Ge5Si3C6 in Cm; HSE; density of states within about 0.4 eV of the Fermi energy 0.092 states/eV per atom
LaPdPb in P31m, Sn substituting for Pb, 1 in 9; vdW-DF2 (remark: doubtful: it includes the strain energy of another functional's geometry); substitution energy E_sub -0.3 eV
potassium gallium hydride KGaH2 in Cmcm, no. 63, (001) face, thickness t = 18.0 Å; DFT-LDA (remark: doubtful: it includes the strain energy of another functional's geometry); γ_surf 0.7 J m⁻²
(100) CaFe2SiP surface in I4mm, no. 107, thickness t = 7.7 Å; GGA-PBEsol; γ_surf 2.1 J m⁻²
Fe-Ir-Pd compound FeIr2Pd in R-3m, no. 166, (11-20) face, thickness t = 4.0 Å; r²SCAN; work function φ 4.5 eV
Pd-Au-Ag compound Pd9Au2Ag in P4/mmm, no. 123, point defect In_Au, sublattice concentration 1/4; GGA-PBEsol; density of states within about 0.4 eV of the Fermi energy 1.036 states/eV per atom
Y4As3Te in Pmmm, Se substituting for Te, 1 in 4; r²SCAN; density of states within about 0.4 eV of the Fermi energy 0.234 states/eV per atom
(11-20) Ti4SiC2Sb surface in P-6m2, no. 187, thickness t = 7.8 Å; optPBE-vdW; density of states within about 0.2 eV of the Fermi energy 0.537 states/eV per atom
Ag2HPO4 in P3_112, no. 151, point defect Ni_Ag (5-fold site), sublattice concentration 1/6; GGA-PBEsol; substitution energy E_sub 0.9 eV
mercury zinc sulfide Hg3ZnS4, (010) thin film, ≈8-Å-thick layer with the outermost S substituted by Se, indices in the ordered crystal's lattice basis; r²SCAN; theoretical electronic band gap 1.2 eV
Pd2Si in Fm-3m, (111) surface, 13.1 Å film; GGA-PBEsol; γ_surf 1.1 J m⁻²
indium gallium zinc oxide InGaZnO4 in Cm, no. 8; HSE12; optical transition energy (median) 11.53 eV